At the r²SCAN+rVV10 level, monoclinic SnCuKTe₃ (P2₁/m) shows a computed band-gap energy of 0.0 eV.
According to r²SCAN+rVV10, tetragonal CdYbRb₂As₂ (P4̄m2) has a volume per atom of 31 Å³/atom.
According to r²SCAN shifted to the HSE06 gap, triclinic YNaP₂S₆ (P1̄) has a n (λ = 589 nm, E at 48° to b) of 2.28, a 589 nm refractive index along an indicatrix axis inclined at 38° to a of 2.37 and a refractive index at 36° from [001] at a wavelength of 589 nm of 2.50.
At the r²SCAN+rVV10 level, monoclinic Bi₄Mg₂Ba₃ (C2/m) shows a zz component of the Mg electric-field-gradient tensor in its principal axis system of 0.44 ×10²¹ V/m², a magnesium electric field gradient (EFG) asymmetry parameter of 0.71, a Mg quadrupolar coupling magnitude of 2.13 MHz and a maximum magnesium nuclear quadrupole resonance (NQR) frequency of 0.593 MHz.
According to r2SCAN, TiTaMo2 (Fm-3m) has an electronic density of states N(EF) with SO coupling of 1.19 per eV per atom.
At the r²SCAN+U level, monoclinic Ni₃MgLi₄O₈ (P2/c) shows a CBM effective mass of 2.00 m_0.
According to r2SCAN, tetragonal Ga₃Ni₄V (P4/mmm) has a V 3d PDOS per atom integrated over occupied states of 3.9, a barycentre of the filled part of the V 3d band referenced to the Fermi energy of -2.13 eV, a Ni 3d PDOS per atom integrated over occupied states of 8.9, a barycentre of the filled part of the Ni 3d band referenced to the Fermi energy of -2.34 eV, a Ga 4s PDOS per atom integrated over occupied states of 1.1 and a barycentre of the filled part of the Ga 4s band referenced to the Fermi energy of -7.89 eV.
At the HSE06 level, Ba3InGa2O8 (C2/m) shows a computed lowest direct bandgap of 2.53 eV.
At the r2SCAN level, orthorhombic AuAgBa₂ (Amm2) shows an electronic density of states N(EF) with SO coupling of 0.74 per eV per atom.
At the r2SCAN level, tetragonal Rh₄ZrCa₂As₃ (P4̄m2) shows an ε1 at 633 nm of 7.6 and an imaginary part of the dielectric function at 633 nm of 17.
At the r²SCAN shifted to the HSE06 gap level, orthorhombic WNbCsO₆ (Imma) shows a n(0) of 2.19, an electronic part of the relative permittivity (εel) of 4.80, an optical constant n at 589 nm of 2.28, a Δn(λ → ∞) of 0.050, a birefringence Δn at 589 nm of 0.055 and an Abbe number of 17.
According to r2SCAN, rhombohedral CoDyH₆ (R3̄m) (remark: 4f levels left out) has a convex hull distance ΔE_hull of 0.0 meV/atom and a mass density of 6.49 g cm⁻³.